First-principles data

Calculations on Si: the Si(001) surface with 1 B, 1 Ge and 1 Si added, structure dc6baf with PBEsol yield an energy change from the start of -1.09 eV.